Calculations on RbCO2(010) surface in Pbam (film thickness 16.9 Å) with DFT-r2SCAN yield a mean nearest-neighbour distance of 1.664 Å, a geometric slab thickness excluding atomic radii of 15.26 Å and a smallest interatomic separation of 1.222 Å.